Computed values

Compound  Space group  Theory  Remark  Formation energy [eV/atom]
CoNi4  I4/m  LDA  -  0.00
Ca1 O6 Se1 Si1  P312  WC  doubtful: it includes the strain energy of another functional's geometry  -2.00
gadolinium orthogallate  Pm$\bar{3}$m  r2SCAN  -  -2.78
Al6 Co1 Cu2 Ir1  P3m1  MACE-MPA-0 (machine-learned potential)  -  -0.48
La5Sc3Sb8  R-3m  r2SCAN  -  -1.33
ordered HfS$_{1.5}$Se$_{0.5}$  Cm  vdW-DF-C09  doubtful: it relaxed to a cell whose proportions differ from the given one's by over 8%  -1.32
Al2 Pt3 Rh3  Pmmm  r2SCAN  -  -0.62
Ti4S2Se5Te  P3m1  MS1  doubtful: it includes the strain energy of another functional's geometry  -1.17
Ni1 Pt1 Sn8  C222  SevenNet-0 (machine-learned potential)  -  -0.23
Ir1 Ru7  Fm$\bar{3}$m  PBEsol  -  0.06
Cl1 H2 K1 O1  Pmma  TM  -  -1.39
Cr4 Hf1 In3  P4/mmm  LDA  doubtful: it includes the strain energy of another functional's geometry  0.43